Compound; System; Theory; Remark; Result
a-InGaO (In:Ga = 2:1); "O atom (bonded to 2 In and 1 Ga; 2.71 Å from the defect) at an O vacancy holding one H (charge -1; as H on metal; the missing O was bonded to 4 In; nearest metals In at 2.1 Å, In at 2.2 Å, In at 2.3 Å, In at 2.4 Å and Ga at 2.7 Å)"; HSE06 on r2SCAN geometries; "such values missed their lab check; a learned potential made the glass; it may ionize in a larger cell; metals trap two of the electrons, and in HSE06 such forms are almost never as stable as charge +1"; electric quadrupole coupling constant C_Q of the O-17 nucleus 6.02 MHz
α-cristobalite SiO2(101) slab bearing 4.9 single silanols (≡Si-OH) per square nanometer of surface; "band of the bend of CH bonded to two C and Mg (the 4th highest in wavenumber of 4 such; 3 modes per cell) at the reacting site after the step O-SiMe3* + MgCp2 → O-Mg(C5H5)* + Si(C5H5)Me3 (earlier: SiMe3(NMe2) binds at O-H and loses NMe2 as HNMe2), lateral cell size 1.6 nm²"; DFT-PBEsol; "such values missed their lab check in r2SCAN+rVV10; the product may have lower forms"; intensity-weighted band centre (harmonic) 761 cm⁻¹
the gas-phase dissociation NbF5(NCMe)⁻ (in loosely held pieces) → NbF5⁻ + MeCN; NCMe: acetonitrile; ωB97M-V//ωB97X-D3(BJ); "not checked against measurements; the ion may have a lower form"; E_diss at 0 K 0.52 eV
bare Al(111); ordered monolayer of the phosphonic acid C11H25O4P (R-PO(OH)2 → RPO3H* + ½ H2, R = 11-hydroxyundecyl), 3.63 molecules per nm², 1 per cell; rev-vdW-DF2; this kind of calculation missed its lab check; film thickness from the topmost atom of the uncoated substrate to the topmost atom of the monolayer, ignoring hydrogen 12.5 Å
a-GaZnO (Ga:Zn = 1:2); "Zn atom (bonded to 4 O; 3.11 Å from the defect) at an O vacancy (charge +2; the missing O was bonded to 1 Ga and 2 Zn; nearest metals Zn at 2.3 Å, Zn at 2.6 Å, Ga at 2.9 Å, Zn at 3.1 Å and Zn at 3.1 Å)"; LAK on r2SCAN geometries; "such values missed their lab check; a learned potential made the glass; the sign means little, as η is near 1"; ⁶⁷Zn NQCC (C_Q) 17.3 MHz
gas-phase conversion of SiCl(CH3)(OCH3)2 to SiCl(OCH3)3 via protonolysis by CH3OH with release of CH4; -; r2SCAN-D4//ωB97X-D3(BJ); the same calculation in ωB97M-V missed its lab check on activation energies; enthalpic barrier at 298 K from infinitely separated reactants along the singlet reaction path 140.6 kJ/mol
the reaction Al(CH3)2BrCl* → Al(CH3)2Cl* + Br* on Al-terminated D023-ZrAl3(110); -; r2SCAN+rVV10//rev-vdW-DF2; "the same calculation in rev-vdW-DF2 missed its lab check; DFT didn't follow the whole path"; Ea from the adsorbed reactant 0.48 eV
amorphous phase of SnO2; one N2 molecule; r2SCAN on r2SCAN+rVV10 geometries; "not checked against measurements; a learned potential made the glass; for the intact gas, which may also react with the glass"; dissolution energy at the most favourable site (referenced to the free gas, negative for binding, 5-cell median) 1.88 eV